{"compound": "gaseous VO(OH)3", "system": "name: trihydroxooxovanadium", "method": "ωB97M-V without VV10//ωB97X-D3(BJ)", "magnitude of the dipole moment [D]": 1.70}